CH2C adsorbed on IrAl(110) exposing both Al and Ir atoms was studied in RPBE//rev-vdW-DF2 (remark: the same calculation in rev-vdW-DF2 missed its lab check), where its E_form using CH4 gas and H2 gas as references equals 2.93 eV.
gaseous GeMe3(NHMe) (name: trimethyl(methylamino)germane) was studied in binary-encounter-Bethe (BEB) theory on Hartree-Fock orbitals with an ωB97M-V threshold (remark: not checked against measurements), where its Maxwellian electron-impact ionization rate coefficient at Te = 2 eV equals 4.8e-16 m³/s, its Maxwellian electron-impact ionization rate coefficient at Te = 3 eV equals 3.5e-15 m³/s, its Maxwellian electron-impact ionization rate coefficient at Te = 5 eV equals 2.2e-14 m³/s and its Maxwellian electron-impact ionization rate coefficient at Te = 10 eV equals 1.2e-13 m³/s.
Within HSE06 (partly with r2SCAN force constants) + T-matrix and Boltzmann transport, As on the P site in zinc blende AlP (1e20 neutral defects per cm³ at 300 K, in the relaxation time approximation) (remark: the same calculation in r2SCAN missed its lab check) is found to have a phonon frequency f_50 at 50% of the accumulated κph of 2.6 THz and a phonon mean-free-path threshold below which 50% of heat conduction occurs of 140 nm.
the reaction of Si(SiH3)(OH)2-SiH3 with H2O2/HF in water (Si-Si bond oxidation, silicon cluster model) (3 further explicit waters, etchant at 1 mol/L, its parts already together, an alternative to the lowest path found, multistep oxidation) was studied in LC-ωPBE-D3(BJ)/SMD//B3LYP-D4 (remark: this method missed its lab check), where its overall free-energy barrier ΔG‡ (25 °C, largest climb from the reactants or any earlier minimum) equals 108.1 kJ/mol.
Within HSE06, a native O interstitial adjacent to Hf on the In site in InGaZnO4 (P2/m) (Ga and Zn ordered in rows, charge 0, spin 1/2, on the In site with 6 O at a mean 2.19 Å, about Cs symmetry, nucleus: O with 1 Zn at 1.98 Å and 3 In at 2.09 to 2.21 Å, 2.51 Å from the atom with the most spin, mean of 2 alike) (remark: this charge is never the stable one) is found to have a smallest-magnitude principal value of the ¹⁷O hyperfine tensor of -8.64 MHz, a ¹⁷O HFC principal value Aii (second largest in magnitude) of -8.88 MHz, a ¹⁷O HFC principal value Aii (greatest in magnitude) of -23.9 MHz and a core-polarisation term of the isotropic ¹⁷O HFCC of 3.88 MHz.
Within RPBE, N in an interstitial position in CaSi (Cmcm) (remark: not checked against measurements) is found to have a defect formation energy relative to the lowest-energy N site at the Ca-rich limit where a native defect becomes spontaneous of 0.00 eV, a defect formation energy relative to the lowest-energy N site at the Si-rich limit where a native defect becomes spontaneous of 0.00 eV and a defect formation energy relative to the lowest-energy N site, with chemical potentials halfway between their extremes of 0.00 eV.
Within DD-PBE0, the N-for-O substitution in amorphous In-Zn oxide with 1 In to every 3 Zn (at an O position whose bonds to Zn were 1.96, 1.96, 2.00 and 2.05 Å long before the defect was created) (remark: a learned potential made the glass; not checked against measurements, and a related check on crystals missed; one site in one model) is found to have a reaction energy for filling the oxygen vacancy with ½N2 (charge state 0 → -1, Fermi level at the CBM, negative if favorable) of -0.30 eV and a reaction energy for filling the oxygen vacancy with ½N2 (charge state +2 → -1, Fermi level at the CBM, negative if favorable) of -0.93 eV.
Rh5 cluster on Ag(111) (lowest-energy structure found, unreacted with the surface) was studied in PBEsol (remark: the same calculation in r2SCAN+rVV10 missed its lab check), where its energy per atom to break the cluster up completely into isolated adatoms on the surface equals 1.41 eV, its detachment energy of one atom to an isolated adatom equals 1.79 eV, its per-atom energy with the bulk metal as zero equals 1.86 eV, its cohesive energy per atom of the adsorbed cluster, including its bonding to the surface, vs. free atoms (positive = bound) equals 4.81 eV and its energy to split into supported clusters of 3 and 2 atoms equals 2.29 eV.
the gas-phase DEA reaction MoI3 + e⁻ → MoI2⁻ + I was studied in ωB97M-V//ωB97X-D3(BJ) (remark: not checked against measurements), where its thermodynamic threshold (T = 0 K) equals -0.51 eV.
(cyclopentadienyl)tris(dimethylamido)hafnium adsorbed on a full inhibitor layer of butanal (bound by butanal → C4H7O* + ½ H2; 3.8 per nm²), less one molecule per cell, on bare Ru(0001) (1.57 nm² cell, gas at 10 Pa) was studied in transition-state theory on optB88-vdW//r2SCAN+rVV10 (remark: not checked against measurements; the inhibitors move aside, over an unknown barrier; with estimated vibrations), where its base-10 logarithm of the equilibrium fractional coverage of the intact adsorbate at 250 °C, without reactions equals -5.1.
Within scalar-relativistic r2SCAN, an isolated neutral Ar–Ta atom pair (lowest-energy state found, with respect to the isolated atoms) (remark: not checked against measurements) is found to have an interatomic potential at 0.7 Å of 574.5 eV, an interatomic potential at 0.8 Å of 352.0 eV and an interatomic potential at 0.9 Å of 219.6 eV.
LaIrGe3 (I4mm) (at the r2SCAN equilibrium geometry) was studied in HSE06, where its ρλ along the a axis at constant λ equals 25.6 ×10⁻¹⁶ Ω m², its c-axis ρ₀λ figure of merit in the constant-mean-free-path approximation equals 18.5 ×10⁻¹⁶ Ω m² and its resistivity scaling figure of merit ρλ (constant-λ approximation, from orientation-averaged σ) equals 22.7 ×10⁻¹⁶ Ω m².
electron-impact dissociative attachment of BClBr gas forming BCl and Br⁻ was studied in ωB97M-V//ωB97X-D3(BJ) (remark: not checked against measurements), where its thermodynamic threshold (T = 0 K) equals -0.71 eV.
The ligand transfer F* + GeCl4 → Cl* + GeFCl3, which hands Cl to a top Al atom (originally bonded to 3 O and 3 F) on fluorine-passivated α-Al2O3(0001) with 15.3 fluorine atoms per nm² (1.37 nm² supercell) was studied in r2SCAN+rVV10 (remark: not checked against measurements), where its reactant adsorption energy before reaction (negative means binding) equals -0.30 eV and its reaction energy from the separated reactants to the separated products, in the surface's lowest form found equals 1.22 eV.
The reaction OH* + BuNH2 → C4H10N* + H2O (BuNH2 = butylamine) on a-HfO2 with a surface OH coverage of 6.7 per nm² (1.19 nm² slab cell, gas phase at 10 Pa) was studied in transition-state theory on r2SCAN+rVV10 (remark: this method missed its lab check on sticking probabilities; one patch of a glass that a learned potential made), where its Arrhenius activation energy of the reaction from the adsorbed state at 250 °C equals 1.17 eV, its log10 of the prefactor of the reaction from the adsorbed state in s⁻¹ at 250 °C equals 12.8, its log10 of the first-order rate constant for reaction of the adsorbed species, in s⁻¹, at 250 °C equals 1.5, its log10 of the backward rate constant (s⁻¹) at 250 °C equals 11.3 and its log10 of the reactive sticking probability at 250 °C equals -6.2.
Within B3LYP-D4/C-PCM with no outer waters, aqueous [VO2(C4H4O6)(H2O)]⁻ (distorted trigonal bipyramidal, singlet, ligand bound by 1 alcohol O and 1 carboxyl O, protonated at alcohol O and carboxyl O; ligand, in any protonation state: L-tartrate) is found to have an internuclear distance between the most positively charged H and the O bonded to it of 0.972 Å, a zero-point energy of 325.4 kJ/mol and a coordination number of V of 5.
Within unimolecular rate theory on PBE0-D3(BJ), gaseous CoCl2 (p = 10 Pa, p(N2) = 100 Pa) (remark: the same calculation in ωB97M-V missed its lab check on main-group rates; faster routes may be missing) is found to have a lg(k_upper / s⁻¹) at 100 °C, one-step unimolecular decomposition, sum over channels of -49.9, a lg(k_upper / s⁻¹) at 200 °C, one-step unimolecular decomposition, sum over channels of -35.9, a lg(k_upper / s⁻¹) at 300 °C, one-step unimolecular decomposition, sum over channels of -26.8 and a lg(k_upper / s⁻¹) at 400 °C, one-step unimolecular decomposition, sum over channels of -21.1.
Within r2SCAN+rVV10, the reaction Ta-O + H2O → Ta-OH + H-O of one molecule with one Ta-O bond in Ta2O5 glass (one scissile bond of 1.85 Å selected for a low-lying transition state, with 5 O around the target Ta and 2 Ta around the leaving O, whose other bond is at 134° to it) (remark: this method missed its lab check on reaction energies; a learned potential made the glass; other bonds change too; the search is unsure in glasses with a metal; the attacked bond doesn't fully break) is found to have a ΔE_rxn (vs. free molecule + empty glass, negative = favourable) of -0.90 eV.
Within rev-vdW-DF2//r2SCAN+rVV10, the reaction Mo(CO)6 → Mo(CO)5* + CO* at a full inhibitor layer of 2,2,6,6-tetramethyl-3,5-heptanedione (enol) (bound by Hthd → C11H19O2* + ½ H2; 1.3 per nm²), less one molecule per cell, on bare Mo(110) (1.54 nm² cell) (remark: not checked against measurements) is found to have an energy change of reaction from isolated reactants to adsorbed products of -5.21 eV.
Within scalar-relativistic MP2, an isolated pair of neutral Xe and Pb atoms (lowest electronic state found, head-on collision, by centre-of-mass energy) (remark: not checked against measurements; lacks spin-orbit coupling, which matters here) is found to have a minimum approach distance at an energy of 1 eV of 2.605 Å, a minimum approach distance at an energy of 3 eV of 2.340 Å, a minimum approach distance at an energy of 10 eV of 2.005 Å, a minimum approach distance at an energy of 30 eV of 1.683 Å and a minimum approach distance at an energy of 100 eV of 1.341 Å.
Randomly placed Si vacancies in IrSi (Pnma) (12.0 per 100 lattice sites, or 24% of the Si sites) was studied in PBEsol (remark: a cell changed shape, which a film might not allow), where its shortest Si–Si distance equals 2.50 Å, its d_min(Si–Ir) equals 2.28 Å and its shortest Ir–Ir distance equals 2.43 Å.
Ge (Fd-3m) with As on 0.781% of the Ge sites (3.4×10²⁰ cm⁻³) (periodic array of neutral dopants, at the undoped r2SCAN lattice, no spin-orbit coupling, conduction band edge taken at L) was studied in r2SCAN (remark: not checked against measurements), where its doping-induced valence band edge shift (aligned at the host cores) equals -0.030 eV, its spectral weight retained by the valence band edge equals 99 %, its fraction of the valence band edge state on arsenic equals 0.6 %, its shift of the conduction band minimum on doping, referenced to the host atomic cores equals -0.053 eV, its band-unfolding weight of the CBM state equals 96 % and its percentage contribution of arsenic to the conduction band minimum (CBM) equals 1.2 %.
Within r2SCAN + a Boltzmann size-effect model, CaNi2Si2 (I4/mmm) (monocrystalline with (001) top facet, current flow in the plane of that facet and normal to [100], zero surface specularity) (remark: not checked against measurements; its bulk resistivity comes from a calculation that missed its lab check) is found to have a ρ(295 K) of a square wire, w = h = 5 nm of 30.0 uOhm cm, a ρ(295 K) of a square wire, w = h = 10 nm of 21.8 uOhm cm and a ρ(295 K) of a square wire, w = h = 20 nm of 17.6 uOhm cm.
Within transition-state theory on rev-vdW-DF2//r2SCAN+rVV10, bis(ethylcyclopentadienyl)ruthenium adsorbed on a full inhibitor layer of pyridine (bound by pyridine + H* → C5H6N*; 1.4 per nm²), less one molecule per cell, on a-TiO2 with a surface OH coverage of 4.1 per nm² (surface cell area 1.46 nm²) (remark: not checked against measurements; one patch of a glass that a learned potential made; with estimated vibrations) is found to have an Arrhenius activation energy of molecular desorption at 250 °C of 0.70 eV, a 150 °C rate constant for desorption as the intact molecule, as log10(k/s⁻¹) of 9.9, a 250 °C rate constant for desorption as the intact molecule, as log10(k/s⁻¹) of 11.5 and a 350 °C rate constant for desorption as the intact molecule, as log10(k/s⁻¹) of 12.6.
Within ωB97X-D3(BJ), the NbBr5···HCOOH precursor complex on the gas-phase protolysis pathway to Nb(HCOO)Br4 + HBr (S = 0) is found to have a S_rel (298 K, 1 bar, separated reactants as zero) of -158.8 J/(mol K) and a Hirshfeld group charge Q of the atoms originating from the first reactant of -0.15 e.
Within r2SCAN+rVV10, bis(cyclopentadienyl)cobalt adsorbed on a full inhibitor layer of acetic acid (bound by AcOH + OH* → C2H3O2* + H2O; 3.4 per nm²), less one molecule per cell, on a-SiO2 with a surface OH coverage of 4.1 per nm² (surface cell area 1.45 nm²) (remark: one patch of a glass that a learned potential made; the slab has a lower form) is found to have a shortest distance from the molecule's H to the surface's Si of 3.02 Å, a z-position of the precursor Co relative to the top heavy atom of the undisturbed layer of 0.1 Å and a Q_Bader(adsorbate) of 0.03 e.
Within rev-vdW-DF2 on r2SCAN+rVV10 geometries, the reaction P-O + HCl → P-Cl + H-O of one molecule with one P-O bond in phosphosilicate glass (P/Si molar ratio 0.125, simulated as Si32P4O74) (for one 1.56 Å bond taken as typical, with O (linking 1 P and 1 Si at 144°) displaced from the attacked P (4-fold coordinated by O)) (remark: the same calculation in r2SCAN+rVV10 missed its lab check on reaction energies; the glass is a bond-switching model) is found to have a ΔE_rxn (vs. free molecule + empty glass, negative = favourable) of 0.59 eV.
MoCl5 adsorbed on a full inhibitor layer of pentanenitrile (bound by BuCN → C5H8N* + ½ H2; 2.7 per nm²) on bare W(110) (1.48 nm² cell) was studied in r2SCAN+rVV10, where its shortest distance from the molecule's Cl to the surface's W equals 2.79 Å, its z-position of the precursor Mo relative to the top heavy atom of the undisturbed layer equals 1.8 Å and its Q_Bader(adsorbate) equals -0.98 e.
Within transition-state theory on r2SCAN+rVV10, the reaction OH* + BuSH → SBu* + H2O (BuSH = butanethiol) on Si0.5Ge0.5(100), with OH on each dimer's Si and H on its Ge, on alternate sides of the row (1.22 nm² slab cell, gas phase at 10 Pa) (remark: not checked against measurements; one random arrangement of the alloy; with estimated vibrations) is found to have an Ea for desorption of the gaseous product (Arrhenius, 250 °C) of 0.42 eV, a log10 of the pre-exponential factor for product desorption in s⁻¹ at 250 °C of 16.5 and a log10 of the desorption rate constant of the gaseous product in s⁻¹ at 250 °C of 12.4.
antipolar o-ZrO2 (Pbca) with 3.12% Ba cation substitution compensated by 1.56% vacancies on the O sublattice (Zr31BaO63 SQS supercell, one configuration, matched to the polar phase's (001) plane at -2% biaxial strain, own lowest-energy orientation) was studied in HSE06 on r2SCAN+rVV10 geometries (remark: not checked against measurements), where its energy above the polar Pca2_1 film equals -35.5 meV per formula unit.
Within r2SCAN-D4//ωB97X-D3(BJ), the vapor-phase elimination of atomic F from CF3SO3H to give CF2SO2OH (parent molecule: trifluoromethanesulfonic acid) (remark: not checked against measurements) is found to have an energy required to break the bond at T = 0 K of 5.09 eV.
The APB on (110) in BAs (F-43m) (laterally shifted from the ideal geometry, 3% out-of-plane compression, constant-stress work term included, 30 Å between periodic faults) was studied in TASK on r2SCAN geometries (remark: not checked against measurements), where its calculated bandgap narrowing equals 0.338 eV, its ΔE_VBM (E_VBM minus that of the perfect crystal) equals 0.013 eV and its conduction band minimum relative to that of the pristine bulk equals -0.325 eV.